First-principles data

Formula & Symmetry & Case & Theory & Remark & Result \\
\hline
Mn3Si & Fm-3m & Si-site Li (LiSi), 1 in 8 & DFT (r2SCAN) & doubtful: the cells may be in different spin or electronic states, so their differences needn't come from the stated change & cell length a 5.805 Å; ⟨dNN⟩ (dopant site, 8-fold coordination) 2.482 Å; ΔV/V (per-atom volumes) 13.21 % \\
Rb2NiCl5 & I4mm & Rb-site Sr (SrRb), 1 in 8 & DFT (r2SCAN) & - & cell length a 7.110 Å; unit cell dimension c 9.201 Å; ⟨dNN⟩ (dopant site, 10-fold coordination) 3.217 Å; ΔV/V (per-atom volumes) -1.561 % \\
Fe2O3 & R-3c & Fe-site W (WFe), 1 in 16 & DFT-PBEsol & - & cell length a 4.771 Å; unit cell dimension c 13.75 Å; ⟨dNN⟩ (dopant site, 6-fold coordination) 1.948 Å; ΔV/V (per-atom volumes) 7.558 % \\
Ta2O5 & Cmmm & Ta-site Gd (GdTa), 1 in 12 & DFT-PBEsol & - & cell length a 3.871 Å; unit-cell edge length b 13.16 Å; unit cell dimension c 3.895 Å; ⟨dNN⟩ (dopant site, 6-fold coordination) 2.215 Å; ΔV/V (per-atom volumes) 2.907 % \\